DFT results

| Crystal | Symmetry | Case | Theory | Calculated smallest valence-to-conduction band gap at the same k-point [eV] |
|---|---|---|---|---|
| Na3LaCl6 | R-3 | (10-10)-oriented surface, 8.1 Å film | r2SCAN+rVV10 | 4.028 |